At the PBEsol+D3 level, trigonal LiRbGeF6 (P312) (under biaxial strain of +3% in the (11-20) plane) shows an E_strain of 3.825 meV atom⁻¹ and an average in-plane normal stress (+ tensile, − compressive) of 1.358 GPa.
At the r2SCAN level, monoclinic Sn4Si9C (Cm) (uniaxially strained by +0.8% along [001]) shows an E_strain of 0.652 meV atom⁻¹ and an axial stress under uniaxial loading (tensile positive) of 1.230 GPa.
At the PBEsol level, MnFe2MgN (P4/mmm) (+1% biaxial strain in the (001) plane) shows an E_strain of 2.331 meV atom⁻¹ and an average in-plane normal stress (+ tensile, − compressive) of 3.660 GPa.
At the PET-OMat-S (machine-learned potential) level, tetragonal PtPd2V3 (P4/mmm) (uniaxially strained by +2.4% along [110]) shows an E_strain of 3.729 meV atom⁻¹ and an axial stress under uniaxial loading (tensile positive) of 3.524 GPa.
At the LDA level, tetragonal GeSe2 (I-42d) (under biaxial strain of -1% in the (110) plane) (remark: doubtful: it relaxed to a cell whose proportions differ from the given one's by over 8%) shows an E_strain of 0.813 meV atom⁻¹ and an average in-plane normal stress (+ tensile, − compressive) of -0.517 GPa.
According to EAM (force field), TiTa2Mo5 (I4/mmm) (-1.6% uniaxial strain along [110]) has an E_strain of 3.369 meV atom⁻¹ and an axial stress under uniaxial loading (tensile positive) of -4.101 GPa.
At the MACE-MPA-0 (machine-learned potential) level, NaCuMnSe2 (Cm) (+1.6% biaxial strain in the (001) plane) shows an E_strain of 2.658 meV atom⁻¹ and an average in-plane normal stress (+ tensile, − compressive) of 1.214 GPa.
At the r2SCAN level, CsCuAs (C2/m) (-0.5% biaxial strain in the (100) plane) (remark: doubtful: the k-mesh, or the interpolation on it, may be too coarse) shows an E_strain of 0.416 meV atom⁻¹ and an average in-plane normal stress (+ tensile, − compressive) of -0.319 GPa.
At the r2SCAN level, monoclinic Ti2KCsO12I2 (C2) (under biaxial strain of +2.4% in the (001) plane) shows an E_strain of 3.592 meV atom⁻¹ and an average in-plane normal stress (+ tensile, − compressive) of 1.606 GPa.
At the SevenNet-l3i5 (machine-learned potential) level, tetragonal Ni8B3C (P422) (under biaxial strain of +1.2% in the (110) plane) shows an E_strain of 2.896 meV atom⁻¹ and an average in-plane normal stress (+ tensile, − compressive) of 4.351 GPa.
At the AM05 level, Li5HCl4 (I4/mmm) (+2% uniaxial strain along [110]) shows an E_strain of 0.939 meV atom⁻¹ and an axial stress under uniaxial loading (tensile positive) of 0.943 GPa.
At the PET-OMAD-S (machine-learned potential) level, hexagonal SnGa5Ba5 (P-6m2) (under biaxial strain of +1.2% in the (0001) plane) shows an E_strain of 1.462 meV atom⁻¹ and an average in-plane normal stress (+ tensile, − compressive) of 0.617 GPa.
According to PET-OMat-S (machine-learned potential), MnFe2CoNi (Fmm2) (+2% uniaxial strain along [010], other dimensions held) has an E_strain of 3.909 meV atom⁻¹ and an axial stress under uniaxial loading (tensile positive) of 5.504 GPa.
According to PET-OMAD-S (machine-learned potential), orthorhombic Cd3MgSe3Te (Pmm2) (under biaxial strain of -0.5% in the (001) plane) has an E_strain of 0.375 meV atom⁻¹ and an average in-plane normal stress (+ tensile, − compressive) of -0.522 GPa.
According to PBEsol, Cd2Hg4S3Se3 (P3m1) (+2.4% biaxial strain in the (0001) plane) has an E_strain of 8.540 meV atom⁻¹ and an average in-plane normal stress (+ tensile, − compressive) of 2.106 GPa.
At the r2SCAN+D3(BJ) level, tetragonal Bi2OS2 (P4/nmm) (-2.25% (001) biaxial strain, out-of-plane dimension fixed) shows an E_strain of 17.21 meV atom⁻¹ and an average in-plane normal stress (+ tensile, − compressive) of -5.738 GPa.
At the PET-OMat-S (machine-learned potential) level, hexagonal Ni3CaSi2 (P6/mmm) (under biaxial strain of +2% in the (10-10) plane) shows an E_strain of 8.322 meV atom⁻¹ and an average in-plane normal stress (+ tensile, − compressive) of 4.603 GPa.
At the GFN1-xTB (tight binding) level, cubic CdPd7 (Fm-3m) (+2.4% (110) biaxial strain, out-of-plane dimension fixed) shows an E_strain of 15.17 meV atom⁻¹ and an average in-plane normal stress (+ tensile, − compressive) of 5.552 GPa.
At the PBEsol level, trigonal PbMg2Cl6 (P-31m) (under biaxial strain of +3% in the (0001) plane) shows an E_strain of 7.698 meV atom⁻¹ and an average in-plane normal stress (+ tensile, − compressive) of 1.698 GPa.
At the PET-OMat-S (machine-learned potential) level, hexagonal In2Pt3 (P6_3/mmc) (uniaxially strained by -3% along [1-100]) shows an E_strain of 10.08 meV atom⁻¹ and an axial stress under uniaxial loading (tensile positive) of -5.596 GPa.
According to mBEEF, IrSiP (Pmn21) (+1.5% biaxial strain in the (010) plane) has an E_strain of 7.762 meV atom⁻¹ and an average in-plane normal stress (+ tensile, − compressive) of 5.557 GPa.
At the PET-OMat-S (machine-learned potential) level, tetragonal Mn5VTa4 (P4/mmm) (under biaxial strain of -1% in the (001) plane) shows an E_strain of 4.169 meV atom⁻¹ and an average in-plane normal stress (+ tensile, − compressive) of -4.867 GPa.
At the MEAM (force field) level, hexagonal Co3V (P6_3/mmc) (under biaxial strain of +3% in the (0001) plane) shows an E_strain of 17.27 meV atom⁻¹ and an average in-plane normal stress (+ tensile, − compressive) of 7.825 GPa.
According to r2SCAN, HfSiO4 (Cmmm) (+2.4% biaxial strain in the (010) plane, other dimensions held) (remark: doubtful: two programs disagree under PBEsol) has an E_strain of 27.39 meV atom⁻¹.
According to PBEsol, triclinic PbSnCd2PAs3 (P1) (+3% (001) biaxial strain, out-of-plane dimension fixed) has an E_strain of 16.48 meV atom⁻¹ and an average in-plane normal stress (+ tensile, − compressive) of 3.065 GPa.
At the EAM (force field) level, hunchunite (PbAu2) (under biaxial strain of -1% in the (001) plane) shows an E_strain of 1.240 meV atom⁻¹ and an average in-plane normal stress (+ tensile, − compressive) of -0.953 GPa.
At the SevenNet-l3i5 (machine-learned potential) level, tetragonal NiCo3Fe3 (I4mm) (+2.4% (110) biaxial strain, out-of-plane dimension fixed) (remark: doubtful: it relaxed to a cell whose proportions differ from the given one's by over 8%) shows an E_strain of 29.02 meV atom⁻¹ and an average in-plane normal stress (+ tensile, − compressive) of 15.80 GPa.
At the r2SCAN level, monoclinic Sn2PbMgSe4 (P2/m) (+5.4% shear deformation between [100] and [010]) shows an E_strain of 6.780 meV atom⁻¹ and a shear stress of 1.541 GPa.
According to HSE06, rhombohedral B7As3Sb4 (R3) (under biaxial strain of -3.6% in the (0001) plane) (remark: doubtful: two programs disagree under PBEsol) has an E_strain of 45.53 meV atom⁻¹.
At the HSE06 level, rhombohedral CuGePS (R3m) (+3% shear deformation between [0001] and [1-100]) shows an E_strain of 2.224 meV atom⁻¹ and a shear stress of 1.246 GPa.
At the SevenNet-l3i5 (machine-learned potential) level, rhombohedral W3Mo3Si2 (R32) (under biaxial strain of -1% in the (0001) plane) shows an E_strain of 2.521 meV atom⁻¹ and an average in-plane normal stress (+ tensile, − compressive) of -2.628 GPa.
According to r2SCAN, orthorhombic Ga5Al3Ca2 (Amm2) (under biaxial strain of +2% in the (010) plane) (remark: doubtful) has an E_strain of 5.885 meV atom⁻¹.